Calculated properties

Q: What does r2SCAN give for the (0001) surface of Ti5Sn3O in P63/mcm?
A: The work function is 3.41 eV.

Q: What does r2SCAN give for a (311)-oriented CoV surface in Fd3̄m?
A: The work function is 4.04 eV.

Task: estimate the r2SCAN result for a (001)-oriented B₂InIr₂ surface in I4/mmm.
Answer: work function 3.66 eV

Task: estimate the r2SCAN result for a (001)-oriented HgPPt₅ surface in P4/mmm.
Answer: work function 5.44 eV

Task: estimate the r2SCAN result for a (101̄2)-oriented BHoPt₄ surface in P6/mmm.
Answer: work function 4.69 eV

Q: What does r2SCAN+rVV10 give for a (011̄)-oriented Br₆CuS₂ surface in P1̄?
A: The work function is 5.57 eV.

Q: What does r2SCAN give for a (210)-oriented PRhTa surface in Pnma?
A: The work function is 4.48 eV.

Q: What does r2SCAN give for a (110)-oriented Heusler Co₂MnSn surface?
A: The work function is 4.48 eV.

Q: What does r2SCAN+rVV10 give for the (100) surface of ZnSiBi2 in I-42d?
A: The work function is 4.36 eV.

Q: What does r2SCAN give for a (101̄)-oriented N₆Sc₅Ti surface in C2/m?
A: The work function is 2.55 eV.

Task: estimate the r2SCAN result for a (100)-oriented tau-AlMn surface.
Answer: work function 4.11 eV

Task: estimate the r2SCAN result for the (123) surface of Ho3Pd3Ga8 in Immm.
Answer: work function 4.20 eV

Task: estimate the r2SCAN result for the (011) surface of Pd4InGe in Pnma.
Answer: work function 4.47 eV

Q: What does r2SCAN give for a (111)-oriented AlGeTi surface in Cmcm?
A: The work function is 4.15 eV.

Task: estimate the r2SCAN result for a (112)-oriented Fe₇N₂Pt surface in P4/mmm.
Answer: work function 5.23 eV

Q: What does r2SCAN give for a (001)-oriented Cd₆InSr₂ surface in Cmcm?
A: The work function is 3.78 eV.

Q: What does r2SCAN give for the (01-14) surface of Y3Cu2Ga in P-3m1?
A: The work function is 3.47 eV.

Q: What does r2SCAN give for a (021)-oriented Hf₂OZr surface in Cmmm?
A: The work function is 3.63 eV.

Task: estimate the r2SCAN result for a (201)-oriented NbSiZr surface in Pnma.
Answer: work function 3.85 eV

Q: What does r2SCAN give for a (103)-oriented BeMo₂ surface in I4/mcm?
A: The work function is 4.12 eV.

Task: estimate the r2SCAN result for a (110)-oriented SnTe₄Y₅ surface in I4/m.
Answer: work function 2.76 eV

Q: What does r2SCAN+rVV10 give for a (201)-oriented L10 NiPt surface in P4/mmm?
A: The work function is 4.86 eV.

Task: estimate the r2SCAN result for a (145̄0)-oriented LiMg₆ surface in R3̄.
Answer: work function 3.83 eV

Task: estimate the r2SCAN result for the (01-18) surface of NbMo4 in R-3m.
Answer: work function 4.27 eV